{"compound": "yttrium cobalt germanide (YCoGe)", "space_group": "P4/nmm", "method": "r2SCAN", "K0 [GPa]": 89}
{"compound": "ZnAl", "space_group": "Cm", "method": "r2SCAN", "K0 [GPa]": 89}